{"formula": "triclinic C₈H₂₆Al₂N₄", "sg": "P1̄, no. 2", "case": "+2% biaxial strain parallel to (001)", "xc": "r²SCANh", "calculated energy band gap [eV]": 4.86}